Calculated properties

compound  space group  functional  remark  formation energy from the elements [eV atom⁻¹]
MgCd₂STe₂  C2  PET-OMat-S (machine-learned potential)  doubtful  -0.5
Ba3InO4F  I4/mcm  optB88-vdW  doubtful: it includes the strain energy of another functional's geometry  -2.8
Ti₂TaVC₄  R-3m  PBEsol  -  -0.8
CaBi₂ZrO₆  R-3  LDA  -  -2.7